Simulation summary

r2SCAN run on Mg5Pt6Pb (space group P4/nmm) finished: density = 12.12 g/cm³, energy above competing phases = 43 meV/atom, cohesive energy = 4.55 eV/atom, states at Fermi level = 0.28 per eV per atom
r2SCAN+rVV10 run on PtAg2 (space group C2/m) finished: volume = 16.2 Å³/atom
r2SCAN+U run on Cu2SiO4(001) slab (space group I4_1/amd) finished: surface energy = 1.27 J/m2
r2SCAN+rVV10 run on Ag2ZnBe3Al2Te8 (space group P-4) finished: density = 5.37 g/cm³, energy above competing phases = 25 meV/atom, cohesive energy = 3.36 eV/atom